Computed values

Crystal  Space group  Case  Theory  Result
N7Ti9  C2/m, monoclinic  -  DFT-r2SCAN  shear modulus 139 GPa; Young's modulus 350 GPa
PtRhTe3  P63mc, hexagonal  -  r2SCAN+rVV10  magnetic moment 0.0 μB/atom
SSeV  F-43m, cubic  -  DFT-r2SCAN  volume 20 Å³/atom
AlCsOTe  Cmcm, orthorhombic  -  r2SCAN+rVV10  volume 30 Å³/atom
NiVTcO7  P-3  -  r2SCAN+U+rVV10  volume 12 Å³/atom
BiMn5  P4/nmm, tetragonal  -  DFT-r2SCAN  volume 20 Å³/atom
Ga2Mg3NaPt2  P3m1, trigonal  -  DFT-r2SCAN  formation energy -0.6 eV/atom
K2S4Se  P-1, triclinic  -  HSE06+D3  calculated least direct gap 2.10 eV; density 2.60 g/cm³
MnCo5Ga6  Immm  (123) surface  RPBE  adsorption energy of Cl by RPBE -0.83 eV
Al6Co  Cmcm, orthorhombic  -  DFT-r2SCAN  volume 15 Å³/atom
Mg2Sc2Te5  P63/mmc, hexagonal  -  r2SCAN+rVV10  bulk modulus 36 GPa
KMo2O4  P-1  -  DFT-HSE06  calculated band gap 1.3 eV
GeS24Sc23Se24  P1, triclinic  -  DFT-r2SCAN  magnetic moment 0.0 μB/atom
BrC2Sc2Ta  P-6m2, hexagonal  -  DFT-r2SCAN  formation energy -1.1 eV/atom
NaBiS2 (sodium bismuth disulfide)  I41/amd, tetragonal  -  r2SCAN+rVV10  formation energy -0.9 eV/atom
HfTi2C2Bi  P63/mmc  -  DFT-r2SCAN  magnetic moment 0.0 μB/atom